DFT results

According to r²SCAN, CaMgAu (Pnma) has a field gradient Vzz (Ca) of 1.37 ×10²¹ V/m², a field gradient's asymmetry (Ca) of 0.27, a quadrupole coupling size (Ca) of 1.35 MHz, a highest NQR line (Ca) of 0.287 MHz, a field gradient Vzz (Mg) of -0.56 ×10²¹ V/m² and a field gradient's asymmetry (Mg) of 0.24.
According to r²SCAN+rVV10, the magnesium tin bromide Mg3SnBr8 (R-3m) has a field gradient Vzz (Mg) of 0.36 ×10²¹ V/m², a field gradient's asymmetry (Mg) of 0.99, a quadrupole coupling size (Mg) of 1.74 MHz, a highest NQR line (Mg) of 0.461 MHz, a field gradient Vzz (Sn) of 2.36 ×10²¹ V/m² and a field gradient's asymmetry (Sn) of 0.00.